Computed values

formula & functional & remark & standard deviation over sites of the transition level (+1/-1) [eV] & standard deviation over sites of the transition level (+1/-1, after any downhill hop at each charge) [eV] \\
\hline
H_O in a-InGaZnO$_4$ (cooling rate 3 K/ps) & DD-PBE0 & a learned potential made the glass; not checked against measurements; leaves out sites that trap nothing; some of its traps are shallow in r2SCAN, and may ionise in a larger cell & 0.27 & 0.21 \\